Computed values

- FePtNi (space group P3m1), -1% biaxial strain in the (0001) plane: PBEsol lattice constant a 2.614 Å, lattice constant c 6.289 Å, density 13.81 g/cm³, mean distance to the nearest neighbour 2.504 Å, shortest distance from Ni to its first shell of neighbours 2.449 Å, longest distance from Ni to its first shell of neighbours 2.662 Å
- WTiO4 (space group Cmmm): PBE (remark: doubtful: it includes the strain energy of another functional's geometry) formation energy -2.39 eV/atom